[r²SCAN] Ta3AlC in Cmcm: photon-energy span of the hyperbolic band = 0.00 eV, CIELAB chroma C*_ab = 4, L* = 76.7, a* value = 0.00, b* color value (+ yellow, − blue) = 4, lowest principal plasma energy = 2.58 eV
[r²SCAN] Sr3Zn8 in Immm: photon-energy span of the hyperbolic band = 0.00 eV, CIELAB chroma C*_ab = 5, L* = 88, a* value = 1, b* color value (+ yellow, − blue) = 5, lowest principal plasma energy = 3.85 eV